Calculated properties

With r²SCAN+U, we obtain for PbCrSbO6 (space group #163) a me* of 0.26 mₑ.
Calculations on TbTmS2Cl2 (space group #25) with r²SCAN+rVV10 yield a me* of 0.89 mₑ.